crystal	symmetry	lab value	method	formation energy from the elements [eV per atom]
Gd2CBr	P63/mmc	-	r2SCAN+rVV10	-1.15
tetragonal YbSbO4	I41/amd, #141	-	r2SCAN meta-GGA	-2.23
hexagonal ThPt6B3	P-6m2, #187	-	r2SCAN meta-GGA	-0.60
Li3I2Br	P42/mmc	-	DFT (PBE)	-1.31
orthorhombic Na2MgCl4	Pbam, #55	-	r2SCAN+rVV10	-2.18
monoclinic SnTa2O6	C2/c, #15	-	DFT (PBE)	-2.52
NiAs-type AlAs	P63/mmc	AlAs (F-43m): formation enthalpy -27.8 kcal/mol (298 K)	r2SCAN meta-GGA	-0.31
tetragonal VMo4GeB2	I4/mcm, #140	-	r2SCAN meta-GGA	-0.46